| compound | functional | remark | binding energy of the free neutral atom to the sheet (positive if bound) [eV] |
|---|---|---|---|
| Al adatom at the Se surface of suspended single-layer Janus 2H-WSSe | DFT-HSE06 | not checked against measurements | 0.64 |
| Si adatom on free-standing phosphorene | DFT-HSE06 | not checked against measurements | 2.73 |
| single Ni atom adsorbed on a free-standing β-arsenene monolayer | DFT-HSE06 | not checked against measurements | 2.14 |
| isolated Pt adatom on an unsupported 1T-ZrSe2 monolayer | rev-vdW-DF2 | not checked against measurements | 5.02 |
| isolated Si adatom on an unsupported 1T-SnS2 monolayer | DFT-HSE06 | depends on the cell's size; the same atoms are lower as another defect; not checked against measurements | 2.61 |